Calculated properties

With PET-OMat-S (machine-learned potential), we obtain for CaC₂N₂Se₂ (C2/c) a volume per atom of 20 A^3/atom.
With BEEF-vdW, we obtain for Hf₄PtS₆Se₄ (P3m1) a volume per atom of 25 A^3/atom.
Calculations on Mg₃Au₃Ge (R-3m) with HSE06 hybrid DFT yield a volume per atom of 20 A^3/atom.
With HSE06 hybrid DFT, we obtain for KLaPbF₆ (P3) a volume per atom of 16 A^3/atom.